Calculated properties

r2SCAN run on B5PAs3Sb (R3m) finished: formation energy from the elements = 0.0 eV per atom
HSE06 run on Sr2SnSiGe (Pm, no. 6) finished: electronic DOS in a window of about ±0.2 eV centered on the Fermi energy = 0.257 states/eV per atom, Voigt–Reuss–Hill shear modulus = 24.20 GPa, VRH-averaged elastic modulus E = 59.90 GPa, Poisson's ratio (Hill) = 0.237, longitudinal sound velocity vl (polycrystalline) = 3.860 km s⁻¹, polycrystalline transverse sound velocity = 2.265 km s⁻¹
PET-OMAD-S (machine-learned potential) run on LiPtAl2 (Fm-3m) finished: Voigt–Reuss–Hill shear modulus = 50.06 GPa, VRH-averaged elastic modulus E = 132.0 GPa, C11 = 143.5 GPa, C12 = 109.7 GPa, C44 = 99.41 GPa, Poisson's ratio (Hill) = 0.318
PET-OMAD-S (machine-learned potential) run on alpha-TiAu finished: bulk modulus K = 150 GPa
HSE06 run on V2MoCr (F-43m), +3% biaxial strain in the (001) plane, other dimensions held finished: electronic DOS in a window of about ±0.2 eV centered on the Fermi energy = 0.777 states/eV per atom, mean Fermi speed = 5.443 10⁵ m/s, strain energy per atom = 37.20 meV atom⁻¹, mean biaxial stress (tension positive) = 14.30 GPa
optB88-vdW run on MnP-type WP (Pnma) finished: formation energy from the elements = -0.3 eV per atom
HSE06 run on Cd4SSe3 (Pmn21), at 6 GPa finished: maximum first-shell bond length around cadmium = 2.582 angstrom, volumetric strain = -8.886 %
PBEsol run on Cu5As (Cmmm, no. 65), in the Fe5As lattice finished: wavenumber of the lowest-lying optical phonon at the Brillouin zone centre (negative if imaginary) = -41.28 cm⁻¹
r2SCAN run on In4GeSb2Te (I-42m) finished: wavenumber of the lowest-lying optical phonon at the Brillouin zone centre (negative if imaginary) = 40.85 cm⁻¹, lattice thermal conductivity at 300 K, averaged over x, y and z = 6.526 W m-1 K-1, lattice thermal conductivity perpendicular to the c axis at 300 K = 6.577 W m-1 K-1, lattice thermal conductivity parallel to c (300 K) = 6.423 W m-1 K-1, mean phonon thermal conductivity κph at 300 K, excluding phonon-isotope scattering = 6.570 W m-1 K-1
r2SCAN run on V2O (P-3m1, no. 164) finished: electronic DOS in a window of about ±0.2 eV centered on the Fermi energy = 0.649 states/eV per atom, mean Fermi speed = 2.706 10⁵ m/s
SevenNet-0 (machine-learned potential) run on CuAl2Se3I (Cm, no. 8) finished: atomic volume = 26 Å^3/atom
MACE-MPA-0 (machine-learned potential) run on CaLaRhNi (Amm2, no. 38) finished: wavenumber of the lowest-lying optical phonon at the Brillouin zone centre (negative if imaginary) = 59.31 cm⁻¹
SevenNet-0 (machine-learned potential) run on LaMn2AlGaB (P4mm, no. 99) (remark: without LO-TO splitting) finished: highest Γ-point phonon frequency = 595 cm⁻¹
r2SCAN run on NaZn2GaO4 (I-42m, no. 121) finished: lattice parameter a = 4.830 angstrom, unit-cell parameter c = 8.384 angstrom, density = 4.881 g/cm3, average distance from each atom to its closest neighbor = 1.931 angstrom, d_min(Zn–first shell) = 1.986 angstrom, maximum first-shell bond length around zinc = 1.986 angstrom
r2SCAN+D3(BJ) run on AlTe (P-3m1) finished: wavenumber of the lowest-lying optical phonon at the Brillouin zone centre (negative if imaginary) = 50.82 cm⁻¹
PET-MAD-S 1.6 (machine-learned potential) run on K2Na2TiTe4 (C222, no. 21) finished: atomic volume = 40 Å^3/atom
HSE06+BSE run on Rb3TeO3F3 (R3, no. 146) finished: lowest direct exciton binding energy = 2.763 eV, lowest bright exciton energy = 2.866 eV
r2SCAN+D3(BJ) run on Mg7ZnO8 (Cmmm, no. 65) (remark: doubtful: it includes the strain energy of another functional's geometry) finished: formation energy from the elements = -2.9 eV per atom
PBEsol run on InAl3As2Sb2 (R3m, no. 160), at 6 GPa finished: wavenumber of the lowest-lying optical phonon at the Brillouin zone centre (negative if imaginary) = 32.94 cm⁻¹
SG4 run on MgAuCuGa (F-43m, no. 216) finished: atomic volume = 15 Å^3/atom
MACE-MPA-0 (machine-learned potential) run on BaMg3La2 (P4/mmm, no. 123) (remark: without LO-TO splitting) finished: highest Γ-point phonon frequency = 195 cm⁻¹
LAK run on HfZr2O (Cmmm, no. 65) finished: atomic volume = 18 Å^3/atom
PET-OMat-S (machine-learned potential) run on Na2MgZnAs2 (P-4m2, no. 115) finished: formation energy from the elements = -0.4 eV per atom
PBEsol run on MgLaCuP2 (P3m1) finished: θD from the mean sound velocity = 374.3 K
mBJ run on Al2Se3 (Imm2) finished: calculated smallest valence-to-conduction band gap at the same k-point = 2.394 eV [experiment: Al2Se3 (wurtzite, P63mc): band gap 3.1 eV (298 K)]
r2SCAN run on MgSiO3 post-perovskite (Cmcm), +1.12% shear strain between [010] and [100] finished: strain energy per atom = 0.251 meV atom⁻¹, shear component of the stress tensor = 0.885 GPa
PBEsol run on Cu2ZnGeS2Te2 (Fmm2, no. 42), at 4 GPa finished: wavenumber of the lowest-lying optical phonon at the Brillouin zone centre (negative if imaginary) = 42.63 cm⁻¹
HSE06 run on MgBiS2I (C2/m) finished: atomic volume = 26 Å^3/atom
PET-OMat-S (machine-learned potential) run on L12 PtNi3 (Pm-3m), +0.5% biaxial strain in the (001) plane finished: atomic volume = 12 Å^3/atom
PBEsol run on CaNiCuSi (P-6m2) finished: electronic DOS in a window of about ±0.2 eV centered on the Fermi energy = 0.478 states/eV per atom, Voigt–Reuss–Hill shear modulus = 41.69 GPa, VRH-averaged elastic modulus E = 106.8 GPa, C11 = 202.6 GPa, C12 = 76.86 GPa, C13 = 27.59 GPa
LDA (VWN) run on Nb7Au (P4/mmm, no. 123), at 16 GPa finished: calculated VBM–CBM gap = 0.0 eV
HSE06 run on Sc2MoAl2Ga (C2/m, no. 12) finished: atomic volume = 18 Å^3/atom